| formula | symmetry | theory | mixing energy relative to In3Ga3As5Sb and In3Ga3P5Sb in the Pm structure [meV atom⁻¹] |
|---|---|---|---|
| In3Ga3As4PSb | Pm, no. 6 | PBE | 3.102 |